* tantalum (Im-3m), F interstitial, most stable site, F next to 6 Ta, F taken from HF with release of H2: RPBE on rescaled r2SCAN geometries (remark: not checked against measurements) E_sol (no ZPE) 1.70 eV, zero-point-corrected dissolution energy (zero-point term from r²SCAN) 1.65 eV
* titanium nitride (Fm-3m), one Cl atom captured by the N monovacancy, Cl next to 6 Ti and 12 N, including the vacancy's formation, Cl taken from Cl2 gas, removed N referred to the pure element: PBEsol on rescaled r2SCAN geometries (remark: not checked against measurements) E_sol (no ZPE) 4.31 eV, zero-point-corrected dissolution energy (zero-point term from r²SCAN) 4.35 eV
* Cu atom dissolved interstitially in amorphous Al2SiO5, charge +2, Fermi level at mid-gap, mean over cells' lowest sites: r2SCAN+rVV10 on r2SCAN geometries (remark: not checked against measurements; a learned potential made the glass) solution energy relative to bulk Cu 2.70 eV, E_sol vs. isolated Cu atom -1.43 eV
* TiC (Fm-3m), Ag on C's site, rich limits set by the pure elements or spontaneous vacancies, ignoring other compounds: optB86b-vdW on r2SCAN geometries (remark: not checked against measurements) solution energy of Ag under Ti-rich conditions, relative to bulk Ag 4.23 eV, solution energy of Ag under C-rich conditions, relative to bulk Ag 5.09 eV
* added Tl atom in organosilicate glass (SiCOH), methyl-to-silicon ratio 2:3, charge +1, Fermi level at mid-gap, mean over cells' lowest sites: DD-PBE0 on r2SCAN geometries (remark: not checked against measurements; the glass is a bond-switching model) E_sol vs. isolated Tl atom -2.05 eV
* rhodium (Fm-3m), vacancy-trapped boron, B next to 5 Rh, including the vacancy's formation, B taken from α-rhombohedral B: PBEsol on rescaled r2SCAN geometries (remark: not checked against measurements) E_sol (no ZPE) 1.23 eV
* W atom dissolved interstitially in amorphous Ru72B28, relaxed from the largest voids, mean over sites: RPBE on r2SCAN geometries (remark: not checked against measurements; a learned potential made the glass) solution energy relative to bulk W 0.72 eV, solution energy at the transition state of the lowest-barrier hop (bulk W reference) 2.51 eV
* Ga atom dissolved interstitially in amorphous Ta36Si14N50, relaxed from the largest voids, mean over sites: RPBE on r2SCAN geometries (remark: not checked against measurements; a learned potential made the glass; the glass settled further at some sites) solution energy relative to bulk Ga 1.08 eV
* Mg atom dissolved interstitially in amorphous LaAlO3, charge 0, mean over cells' lowest sites: r2SCAN meta-GGA (remark: not checked against measurements; a learned potential made the glass; charge or spin leaves the guest in some cells) solution energy relative to bulk Mg 0.77 eV, E_sol vs. isolated Mg atom -0.94 eV
* an extra Ru atom in amorphous MgSiO3, charge +1, Fermi level at mid-gap, mean over cells' lowest sites: PBEsol on r2SCAN geometries (remark: not checked against measurements; a learned potential made the glass; the glass settled further in some cells) solution energy relative to bulk Ru 4.67 eV, E_sol vs. isolated Ru atom -3.10 eV
* K atom dissolved interstitially in amorphous WO3, charge +1, Fermi level at mid-gap, mean over cells' lowest sites: DD-PBE0 on r2SCAN geometries (remark: not checked against measurements; a learned potential made the glass) E_sol vs. isolated K atom -6.15 eV
* extra Mo atom in porous organosilicate glass (SiCOH) with two methyl groups to three Si, charge 0, mean over cells' lowest sites: r2SCAN meta-GGA (remark: not checked against measurements; the glass is a bond-switching model) solution energy relative to bulk Mo 4.69 eV, E_sol vs. isolated Mo atom -0.92 eV